First-principles data

When a surface Ru atom (bonded to H, 6 Al and 4 Ru, and to 2 B of the adsorbate; 0.2 Å above the adsorbate-free surface's top heavy atom) beside reacted B2H6 (split into B2H4 (on Ru) and 2 × H (on Ru)) on clean RuAl(110) surface (coverage 1.00 × 10¹⁴ cm⁻²) is calculated with RPBE ΔSCF on r2SCAN+rVV10 geometries (remark: its lab check passed, but had no case like this; other products may be lower), the Ru 3d5/2 CLS relative to the substrate component is 0.60 eV.